DFT results

## a P vacancy near the interface of Al2O3 on In-terminated InP(001), 7.9 Å into the InP from interface 2, the lower cation-terminated (001) face of InP against Al2O3, at a site bonded to 4 In
r²SCAN results
remark: one site in one model; one charge is only metastable; the same calculation in HSE06 missed its lab check
(+2/+1) charge transition level above the VBM of InP: -0.10 eV